DFT results

Formula & Space group & Method & DOS within ~0.4 eV of E_F [states/eV per atom] \\
\hline
AuBe & P213 & PBEsol & 0.212 \\
Hf2Ta2NbC5 & Cm & WC & 0.276 \\